{"compound": "amorphous InGaZnO₄ with a low mass density of 5.24 g cm⁻³", "system": "O atom (bonded to 3 In and 1 Zn at 1.93 to 2.45 Å), melt-quench model no. 1, without defects", "method": "r2SCAN with semicore states", "remark": "such values missed their lab check; a learned potential made the glass", "quadrupole coupling C_Q of ¹⁷O [MHz]": 3.66}